* cubic ordered Si$_{0.5}$Ge$_{0.5}$ in #216, knocked-on silicon atom, single 20.6 eV recoil event in a 144-atom cell at 0 K, 4-fold Ge coordination, launched ~3° from [110] and 38° from the vector to a bonded neighbour, initial line of flight passing 0.2 Å from the Si atom 3.9 Å ahead: r2SCAN molecular dynamics PE at 415.71 fs, referenced to the perfect lattice 12.52 eV, PE at 619.42 fs, referenced to the perfect lattice 11.38 eV, PE at 932.42 fs, referenced to the perfect lattice 9.33 eV
* Al2O3, recoiling O atom, corundum structure, bonded to 4 Al, 190-atom cell at 0 K, kicked about 3° off [0001], 49° from pointing at a bonded neighbour, on a line that passes 0.3 Å from the O atom 4.3 Å ahead, one trajectory after a recoil of 35.7 eV: HSE06 on r2SCAN geometries (remark: not checked against measurements) trajectory maximum of E$_{pot}$ − E$_{pot}$(perfect crystal) 25.62 eV
* Si3N4, recoiling N atom, β-Si3N4 structure, on a threefold axis, bonded to 3 Si, 182-atom cell at 0 K, kicked about 3° off [-1010], 50° from pointing at a bonded neighbour, on a line that passes 1.3 Å from the Si atom 1.1 Å ahead, one trajectory after a recoil of 14.3 eV: PBEsol on r2SCAN geometries (remark: not checked against measurements) trajectory maximum of E$_{pot}$ − E$_{pot}$(perfect crystal) 11.42 eV
* Si in Fd-3m, recoiling Si atom, bonded to 4 Si, 144-atom cell at 0 K, kicked about 3° off [210], 38° from pointing at a bonded neighbour, on a line that passes 1.4 Å from the Si atom 3.6 Å ahead, one trajectory after a recoil of 17.2 eV: HSE06 on r2SCAN geometries (remark: not checked against measurements) trajectory maximum of E$_{pot}$ − E$_{pot}$(perfect crystal) 15.15 eV
* cubic silicon carbide in #216, knocked-on carbon atom, PKA bonded to 4 Si, 184-atom supercell, T = 0 K, recoil about 3° off [111] and 68° from the direction to a bonded neighbor, impact parameter 1.6 Å with the Si atom 3.2 Å ahead, single trajectory at a PKA energy of 20.6 eV: PBEsol on r2SCAN geometries (remark: not checked against measurements) trajectory maximum of E$_{pot}$ − E$_{pot}$(perfect crystal) 15.78 eV
* cubic gallium(III) arsenide in #216, knocked-on arsenic atom, single 27.1 eV recoil event in a 144-atom cell at 0 K, 4-fold Ga coordination, launched ~3° from [110] and 33° from the vector to a bonded neighbour, initial line of flight passing 0.2 Å from the As atom 4.0 Å ahead: r2SCAN meta-GGA (remark: not checked against measurements) trajectory maximum of E$_{pot}$ − E$_{pot}$(perfect crystal) 20.17 eV
* cubic magnesia in #225, knocked-on oxygen atom, single 20.6 eV recoil event in a 184-atom cell at 0 K, 6-fold Mg coordination, launched ~3° from [110] and 44° from the vector to a bonded neighbour, initial line of flight passing 0.2 Å from the O atom 3.0 Å ahead: PBEsol on r2SCAN geometries (remark: not checked against measurements) trajectory maximum of E$_{pot}$ − E$_{pot}$(perfect crystal) 15.30 eV
* silicon dioxide, knocked-on oxygen atom, α-quartz lattice, CN = 2 (Si), N$_{atoms}$ = 180, T = 0 K, angle of recoil to [0001] ≈ 3°, to an outward bond vector = 68°, impact parameter b = 1.2 Å for O at 3.0 Å along the recoil direction, E$_{PKA}$ = 14.3 eV, single run: RPBE on r2SCAN geometries (remark: not checked against measurements) trajectory maximum of E$_{pot}$ − E$_{pot}$(perfect crystal) 10.82 eV
* hexagonal aluminum nitride in #186, knocked-on nitrogen atom, wurtzite, coordinated by 4 Al, 192-atom supercell at 0 K, recoil direction about 3° from [000$\bar{1}$] and 3° from the direction to a bonded neighbor, impact parameter 0.1 Å with the Al atom 1.9 Å ahead, single trajectory at a recoil energy of 117 eV: PBEsol on r2SCAN geometries (remark: not checked against measurements) trajectory maximum of E$_{pot}$ − E$_{pot}$(perfect crystal) 73.47 eV
* cubic germanium in #227, knocked-on germanium atom, PKA bonded to 4 Ge, 144-atom supercell, T = 0 K, recoil about 3° off [100] and 52° from the direction to a bonded neighbor, impact parameter 1.9 Å with the Ge atom 1.5 Å ahead, single trajectory at a PKA energy of 17.2 eV: r2SCAN molecular dynamics PE at 6.33 fs, referenced to the perfect lattice 1.00 eV, PE at 8.05 fs, referenced to the perfect lattice 1.54 eV, PE at 11.58 fs, referenced to the perfect lattice 2.80 eV, PE at 19.16 fs, referenced to the perfect lattice 4.96 eV, PE at 27.49 fs, referenced to the perfect lattice 5.62 eV, PE at 40.62 fs, referenced to the perfect lattice 5.82 eV
* HfO2, recoiling O atom, monoclinic baddeleyite structure, axes a < b < c, β = 99°, bonded to 4 Hf, 192-atom cell at 0 K, kicked along [0.17 -1 0.28], 30° from pointing at a bonded neighbour, on a line that passes 1.1 Å from the Hf atom 1.9 Å ahead, one trajectory after a recoil of 35.7 eV: RPBE on r2SCAN geometries (remark: not checked against measurements) trajectory maximum of E$_{pot}$ − E$_{pot}$(perfect crystal) 23.35 eV
* C in Fd-3m, recoiling C atom, bonded to 4 C, 184-atom cell at 0 K, kicked about 3° off [-1-1-1], 69° from pointing at a bonded neighbour, on a line that passes 0.2 Å from the C atom 4.6 Å ahead, one trajectory after a recoil of 32.6 eV: r2SCAN meta-GGA (remark: not checked against measurements) trajectory maximum of E$_{pot}$ − E$_{pot}$(perfect crystal) 27.68 eV
* MoS2, recoiling S atom, 2H polytype, bonded to 3 Mo, 150-atom cell at 0 K, at r2SCAN+rVV10's lattice, kicked about 3° off [000-1], 128° from pointing at a bonded neighbour, on a line that passes 0.2 Å from the Mo atom 4.7 Å ahead, one trajectory after a recoil of 8.29 eV: PBEsol on r2SCAN geometries (remark: not checked against measurements) trajectory maximum of E$_{pot}$ − E$_{pot}$(perfect crystal) 7.08 eV